Computed values

* monoclinic RbKCd3O4 (Cm, No. 8): r2SCAN shifted to the HSE06 gap n (E ∥ b, λ = 589 nm) 2.19, index of refraction at 589 nm approximately perpendicular to the bc-plane 2.25, refractive index (589 nm, 3° from c) 2.30
* NaBiMgCl6 (P-31c): r2SCAN+rVV10 average Bader charge of Na 0.89 e, average Bader charge of Bi 1.77 e, average Bader charge of Mg 1.74 e, average Bader charge of Cl -0.73 e